Formula; Symmetry; Case; Functional; Theoretical band gap [eV]
monoclinic Al₂GaN₄Sc; Cm; -4.5% uniaxial strain along [010]; DFT (LDA); 2.86